Calculated properties

clean W(110), MoO2Cl2 adsorbed on a full inhibitor layer of pyridine (bound by pyridine → C5H4N* + ½ H2; 4.7 per nm²), supercell area of 1.48 nm² by transition-state theory on rev-vdW-DF2//r2SCAN+rVV10 (remark: not checked against measurements; it binds more strongly between the inhibitors; the adsorbed precursor is ionized, so this holds only at about one per cell; with estimated vibrations) → Arrhenius E_a for molecular desorption at 400 °C 0.68 eV, base-10 logarithm of the rate constant for desorption of the intact molecule in s⁻¹ at 250 °C 9.8, base-10 logarithm of the rate constant for desorption of the intact molecule in s⁻¹ at 400 °C 11.3, base-10 logarithm of the rate constant for desorption of the intact molecule in s⁻¹ at 550 °C 12.2
CH2CH* + O* → CH2C* + OH* step on the (110) surface of Mo by RPBE//rev-vdW-DF2 (remark: not checked against measurements) → reaction energy for separately adsorbed reactants and products 0.90 eV